Simulation summary

Q: What does HSE06-D3(BJ)//r2SCAN+rVV10 give for the etch step (*Si)2SiBr2 + Br(g) → (*Si)SiBr3 + *Si• (Br• breaking the Si-Si back bond; once the site has reacted with 1 HBr) on Si(100)-(2×1):H with one H on each dimer atom (surface area of 1.18 nm² per cell) (remark: this method missed its lab check on barriers; a barrierless path may exist; a structure isn't fully relaxed; its electronic state is in doubt; semilocal DFT tends to lower or remove radicals' barriers; the path was followed in a higher electronic state; without the halogen atom's spin-orbit coupling)?
A: The apparent activation barrier relative to the separated reactants is -0.91 eV.

Task: estimate the r2SCAN+rVV10 result for the reaction Si-O + NH3 → Si-NH2 + H-O of one molecule with one Si-O bond in low-density amorphous SiO2 (on average for 3 bonds taken as representative) (remark: barely checked against measurements; the glass is a bond-switching model; probably about 0.2 eV too low, to judge by coupled cluster on molecules).
Answer: transition-state energy relative to the gas-phase molecule and pristine glass 1.74 eV